Calculations on the gas-phase EI fragmentation pathway SF5Cl + e⁻ → SF5 + Cl⁺ + 2e⁻ with B2GP-PLYP-D3(BJ)//ωB97X-D3(BJ) (remark: not checked against measurements) yield a thermochemical threshold energy at 0 K of 15.23 eV.
Calculations on the AgCl⁻ + CO channel of dissociative attachment to AgCl(CO) in the gas phase with ωB97M-V//ωB97X-D3(BJ) (remark: not checked against measurements) yield a thermochemical threshold energy at 0 K of -0.44 eV.
With B2GP-PLYP-D3(BJ)//ωB97X-D3(BJ), we obtain for the gas-phase dissociative ionization e⁻ + NO2 → NO⁺ + O + 2 e⁻ (remark: not checked against measurements) a thermochemical threshold energy at 0 K of 12.44 eV.
With PBE0-D3(BJ)//ωB97X-D3(BJ), we obtain for dissociative electron attachment to gas-phase BiCl yielding Cl⁻ and Bi (remark: not checked against measurements) a thermochemical threshold energy at 0 K of -0.38 eV.
Calculations on Li⁻ production from gas-phase LiH by electron attachment with H atom loss with B2GP-PLYP-D3(BJ)//ωB97X-D3(BJ) (remark: not checked against measurements) yield a thermochemical threshold energy at 0 K of 1.83 eV.
Calculations on the gas-phase dissociative electron attachment e⁻ + AuCl3 → AuCl2 + Cl⁻ with B2GP-PLYP-D3(BJ)//ωB97X-D3(BJ) (remark: not checked against measurements) yield a thermochemical threshold energy at 0 K of -2.22 eV.
With CCSD(T)//ωB97X-D3(BJ), we obtain for the gas-phase dissociative ionization e⁻ + TiMeF3 → TiF3⁺ + CH3 + 2 e⁻ (remark: not checked against measurements) a thermochemical threshold energy at 0 K of 11.91 eV.
With r²SCAN-D4//ωB97X-D3(BJ), we obtain for the gas-phase ion-pair formation e⁻ + InMe2F → InMe2⁺ + F⁻ + e⁻ (remark: not checked against measurements) a thermochemical threshold energy at 0 K of 7.78 eV.
With ωB97M-V//ωB97X-D3(BJ), we obtain for the gas-phase EI fragmentation pathway RuCl2(NH2) + e⁻ → RuCl(NH2) + Cl⁺ + 2e⁻ (remark: not checked against measurements) a thermochemical threshold energy at 0 K of 16.06 eV.
Calculations on the gas-phase dissociative electron attachment e⁻ + AlCl2(dmae) → AlCl(dmae) + Cl⁻ (dmae: 2-dimethylaminoethoxo) with B2GP-PLYP-D3(BJ)//ωB97X-D3(BJ) (remark: not checked against measurements) yield a thermochemical threshold energy at 0 K of 1.88 eV.
Calculations on MoCl2⁻ formation from gaseous MoCl2(CO) by electron-induced dipolar dissociation with loss of CO⁺ with r²SCAN-D4//ωB97X-D3(BJ) (remark: not checked against measurements; a ground state's spin is unsure) yield a thermochemical threshold energy at 0 K of 12.80 eV.
With ωB97M-V//ωB97X-D3(BJ), we obtain for the gas-phase dissociative ionization e⁻ + Si(NEt2)2 → Si(NEt2)⁺ + NEt2 + 2 e⁻ (remark: not checked against measurements) a thermochemical threshold energy at 0 K of 9.42 eV.
Calculations on the loss of Cl⁻ from ZrF3Cl on gas-phase electron attachment to leave neutral ZrF3 with PBE0-D3(BJ)//ωB97X-D3(BJ) (remark: not checked against measurements) yield a thermochemical threshold energy at 0 K of 1.52 eV.
Calculations on the gas-phase EI fragmentation pathway LaOCl + e⁻ → LaCl + O⁺ + 2e⁻ with r²SCAN-D4//ωB97X-D3(BJ) (remark: not checked against measurements; a ground state's spin is unsure) yield a thermochemical threshold energy at 0 K of 21.33 eV.
Calculations on the gas-phase dissociative ionization e⁻ + BCl2(OSiH3) → BCl(OSiH3)⁺ + Cl + 2 e⁻ with r²SCAN-D4//ωB97X-D3(BJ) (remark: not checked against measurements) yield a thermochemical threshold energy at 0 K of 11.58 eV.
Calculations on the gas-phase dissociative ionization e⁻ + HfCl3(NC4H8) → HfCl3 + NC4H8⁺ (rearranged) + 2 e⁻ (ligand: pyrrolidino) with r²SCAN-D4//ωB97X-D3(BJ) (remark: not checked against measurements) yield a thermochemical threshold energy at 0 K of 9.38 eV.
Calculations on the gas-phase EI fragmentation pathway C6F14 + e⁻ → CF3CFCF2CF2CF2CF3 + F⁺ + 2e⁻ (parent molecule: perfluorohexane) with r²SCAN-D4//ωB97X-D3(BJ) yield a thermochemical threshold energy at 0 K of 22.26 eV.
Calculations on the gas-phase dissociative ionization e⁻ + AlH2(NEt2) → AlH(NEt2)⁺ + H + 2 e⁻ with r²SCAN-D4//ωB97X-D3(BJ) (remark: not checked against measurements) yield a thermochemical threshold energy at 0 K of 9.62 eV.
With r²SCAN-D4//ωB97X-D3(BJ), we obtain for the gas-phase dissociative ionization e⁻ + WCpH2 → WCpH + H⁺ + 2 e⁻ (remark: not checked against measurements; a ground state's spin is unsure) a thermochemical threshold energy at 0 K of 16.60 eV.
With r²SCAN-D4//ωB97X-D3(BJ), we obtain for the gas-phase dissociative electron attachment e⁻ + MoCp(CO)2(NO) → MoCp(CO)(NO)⁻ + CO (remark: not checked against measurements) a thermochemical threshold energy at 0 K of 0.87 eV.
With r²SCAN-D4//ωB97X-D3(BJ), we obtain for the gas-phase dissociative ionization e⁻ + Ta(NtBu)(NH2)3 → Ta(NtBu)(NH2)2 + NH2⁺ + 2 e⁻ (remark: not checked against measurements) a thermochemical threshold energy at 0 K of 15.35 eV.
With ωB97M-V//ωB97X-D3(BJ), we obtain for the loss of H⁻ from GaH2Cl on gas-phase electron attachment to leave neutral GaHCl (remark: not checked against measurements) a thermochemical threshold energy at 0 K of 2.54 eV.
Calculations on the gas-phase dissociative electron attachment e⁻ + Ni(CO)3(py) → Ni(CO)2(py)⁻ + CO (py: pyridine) with ωB97M-V//ωB97X-D3(BJ) (remark: not checked against measurements) yield a thermochemical threshold energy at 0 K of 0.40 eV.
Calculations on the gas-phase dissociative ionization e⁻ + SiF3(OMe) → SiF3⁺ + OCH3 + 2 e⁻ with CCSD(T)//ωB97X-D3(BJ) (remark: not checked against measurements) yield a thermochemical threshold energy at 0 K of 14.56 eV.